Simulation summary

DD-RSH-CAM predicts that phosphorus at an interstitial site in AlN has a distance between P and its nearest neighbor N in the +5 charge state of 1.65 Å, a distance between P and its nearest neighbor N in the +3 charge state of 1.71 Å, a distance between P and its nearest neighbor N in the +1 charge state of 1.72 Å, a distance between P and its nearest neighbor N in the 0 charge state of 1.64 Å and a distance between P and its nearest neighbor N in the -1 charge state of 1.71 Å.
r²SCAN gives interstitial P in β-Si3N4 in P63/m a distance between P and its nearest neighbor N in the +2 charge state of 1.94 Å, a distance between P and its nearest neighbor N in the +1 charge state of 1.89 Å, a distance between P and its nearest neighbor N in the 0 charge state of 1.91 Å, a distance between P and its nearest neighbor N in the -1 charge state of 2.00 Å and a distance between P and its nearest neighbor Si in the -3 charge state of 2.27 Å.
HSE gives a phosphorus-on-nitrogen substitution in monoclinic YAl₃N₄ in Cm (chemically ordered alloy, 2a site, 4 Al neighbors, mean bond length 2.02 Å) (remark: this charge state isn't settled) a distance between P and its nearest neighbor N in the +3 charge state of 1.66 Å, a P off-site displacement, q = +3 of 0.27 Å, a distance between P and its nearest neighbor N in the +2 charge state of 1.74 Å, a P off-site displacement, q = +2 of 0.18 Å, a distance between P and its nearest neighbor Al in the 0 charge state of 2.33 Å and a P off-site displacement, q = 0 of 0.09 Å.
r²SCAN predicts that P on N's site in ScAl7N8 in Cm (an ordered alloy, on the 2a site with 4 Al neighbours at a mean 1.94 Å) has a distance between P and its nearest neighbor N in the +6 charge state of 1.68 Å, a P off-site displacement, q = +6 of 1.60 Å, a distance between P and its nearest neighbor Al in the +1 charge state of 2.25 Å and a P off-site displacement, q = +1 of 0.07 Å.
HSE predicts that phosphorus at an interstitial site in monoclinic InAl₇N₈ in Cm (ordered alloy) (remark: the guest may have taken a host atom's site) has a distance between P and its nearest neighbor N in the +5 charge state of 1.66 Å.